Simulation summary

Crystal & System & Method & Remark & Result \\
\hline
Si dangling bond (backed by two Si and one Ge) with added O near the interface of SiO2 on Si0.5Ge0.5(001) strained to Si & distance from interface 2 into the Si0.5Ge0.5: 0.8 Å & HISS & one site in one model; shallow levels aren't counted; a lower structure may be missing; the passivant also bonds to other atoms & lowest-energy charge state over the entire Si0.5Ge0.5 bandgap -1 e \\
an extra La atom in amorphous MgSiO3 & mean over cells' lowest sites & PBEsol on r²SCAN geometries & not checked against measurements; a learned potential made the glass; a charge between them is left out, as it didn't stay on the guest & (+/3+) level relative to the valence band maximum 2.97 eV \\
reaction Al(CH3CH(CH2)CH3)3* → Al(CH3CH(CH2)CH3)2* + CH3CH(CH2)CH3* on Al/Ni-terminated NiAl(110) precovered with 1.2 iPr-dad per nm² & 1.64 nm² cell, iPr-dad: 1,4-diisopropyl-1,4-diazabutadiene & RPBE//rev-vdW-DF2 & it binds differently on the clean surface & difference in gas-referenced transition-state energy between the covered and clean surfaces (covered − clean) 1.67 eV \\
In-Ga-Zn oxide (amorphous, 5:1:6 metal atomic ratio) & O atom (neighbours In at 2.08 Å (which has 5 O), In at 2.17 Å (5 O), In at 2.18 Å (5 O), In at 2.32 Å (6 O)), quenched structure 6, no defects, broadening of 1 eV, energy axis shifted so the ZnO peak matches experiment & r²SCAN with half a core hole & not checked against measurements; a learned potential made the glass & absolute height of the 1st of 4 peaks in the oxygen K-edge absorption spectrum 1.11 Mb; O K-edge absorption cross section at the 2nd of 4 peaks 0.83 Mb; O K-edge XANES peak cross-section (peak 3 of 4) 0.83 Mb; O K-edge absorption cross section at the 4th of 4 peaks 0.49 Mb \\
m-HfO2 & Y-Nb pair (Y_{Hf}–Nb_{Hf}), charge -1, spin 1/2, about C1 symmetry, nucleus: Nb with 7 O at 2.00 to 2.26 Å, part of the defect and with the most spin & PBEsol on HSE06 geometries & transition-metal guests' couplings missed their lab check; much of the isotropic part may be the PAW potential's error; the PAW potential put a test molecule's isotropic part far off; the orbital term is left out, and may be large & isotropic part of the ⁹³Nb hyperfine tensor -140 MHz \\
H-decorated O vacancy near the interface of amorphous La2O3 on amorphous HfO2 & 0.5 Å into the a-HfO2 from interface 1 & r²SCAN & one site in one model; the glass itself may hold the carrier; the same calculation in HSE06 missed its lab check & thermodynamic transition level ε(+1/-1) relative to the valence band maximum of amorphous La2O3 3.53 eV \\
SiO2 on Si0.75Ge0.25(110) strained to Si & Si dangling bond (backed by three Si, a centre of the Pb family) with added OH near the interface, 1.0 Å into the Si0.75Ge0.25 from interface 1 & HISS & one site in one model; the site was built around H, so may be tight; a lower structure may be missing; its depth differs with its charge; not checked against measurements & passivation energy relative to molecular O2 and H2, EF at Si0.75Ge0.25 mid-gap, negative when exothermic -4.42 eV; passivation reaction energy (negative if exothermic) from H2O, releasing 1/2 H2, Fermi level at mid-gap of Si0.75Ge0.25 -1.66 eV \\
(112) symmetric tilt grain boundary about the [1-10] axis in θ-CuAl2, with Mg replacing Cu & with 1.21 solute atoms per square nanometre & GGA-PBEsol & not checked against measurements; may include another fault beside the boundary; a lower structure may exist & minimum E_seg with respect to an equivalent bulk CuAl2 site (negative if bound) -0.94 eV \\
(0001) face of β-Si3N4 bearing 6.0 NH2 and 6.0 NH per 100 Å² & reaction N-SiH2(NHtBu)* + NH2 → N-SiH(NHtBu)* + NH3 (hydrogen abstraction by a radical; following N-H* + SiH2(NHtBu)2 → N-SiH2(NHtBu)* + tBuNH2; the grafted Si is bonded to one NH of the surface), A_cell = 1.50 nm² & r²SCAN+rVV10 & no other adsorption site was searched & ΔZPE of adsorption prior to reaction 0.07 eV \\
In-Ga-Zn oxide (amorphous, 1:4:1 metal atomic ratio) & O atom (bonded to 1 In, 2 Ga and 1 Zn at 1.84 to 2.23 Å), undefected host, quenched structure no. 8 & r²SCAN & such values missed their lab check; a learned potential made the glass & C_Q(¹⁷O) -3.66 MHz; ηQ 0.31 \\
Sc2O3 glass & one H2 molecule & rev-vdW-DF2 on r²SCAN+rVV10 geometries & not checked against measurements; a learned potential made the glass; for the intact gas, which may also react with the glass; in some cells the top is approximate, as no saddle converged, or a lower path may be missing & median permeation barrier over 5 cells (highest point on the lowest-barrier path through the glass, relative to the free gas) 1.95 eV; median migration energy Em of 5 model cells (deepest site to the peak of the lowest-barrier path across the glass) 1.29 eV \\
InGaZnO4 in a low-density amorphous state at 5.53 g/cm³ & H atom (neighbours In at 1.78 Å (which has 3 O); nearest O at 2.73 and 2.77 Å) at an O vacancy with one H 2.6 Å away (charge 0; as H on metal; the missing O was bonded to 4 In; the metals nearest to the vacant site are In at 2.1 Å, In at 2.2 Å, In at 2.6 Å, In at 2.7 Å and Ga at 3.6 Å) & LAK on r²SCAN geometries & not checked against measurements; a learned potential made the glass; this form is never the stable one in HSE06 & one-third of the trace of the ¹H hyperfine tensor 62.9 MHz; ¹H hyperfine coupling tensor principal component (smallest in magnitude) 61.5 MHz; ¹H HFCC (intermediate-magnitude principal component) 62.4 MHz; ¹H HFCC (largest-magnitude principal component) 64.8 MHz \\
GaN(10-10) with 1 ML NH2 atop surface Ga and 1 ML H atop surface N (one per site) & band of the antisymmetric N-H stretch of weakly hydrogen-bonded NH2 bonded to Ga (4 modes per cell) at the reacting site before the step N-H* + HfCl4 → N-HfCl3* + HCl, 1.0 nm² per periodic cell & GGA-PBEsol & - & harmonic vibrational frequency (intensity-weighted average) 3434 cm⁻¹ \\
fourth transition state in the aqueous cleavage of the Si-Si bond of SiH(OH)2-SiH3 (a cluster model of silicon) by water (helped by NH3) & 3 further explicit waters, etchant at 1 mol/L, associative path; at this point: H transfer & ωB97M-V/SMD//B3LYP-D4 & - & intrinsic atomic orbital (IAO) charge on the Si center 1.65 e; leaving Si atom charge (IAO) -0.04 e \\
reactant complex (RC) of the protolysis WBr5(g) + CH3SH(g) → W(CH3S)Br4(g) + HBr(g) & S = 1/2 & PW6B95-D3(BJ)//ωB97X-D3(BJ) & not checked against measurements; strong spin-orbit coupling is left out & enthalpy change from the free reactants at 298 K -75.7 kJ mol⁻¹ \\
the reaction CH3CH* → CH2CH* + H* on Hf/N-terminated HfN(100) & - & harmonic transition-state theory on rev-vdW-DF2 & this method missed its lab check on barriers & log10 of the rate constant of the forward reaction in s⁻¹ at 200 °C 7.4; log10 of the rate constant of the forward reaction in s⁻¹ at 300 °C 8.3; log10 of the rate constant of the forward reaction in s⁻¹ at 400 °C 8.9; 300 °C reverse rate constant per site at unit coverages, log10(k/s⁻¹) 5.4 \\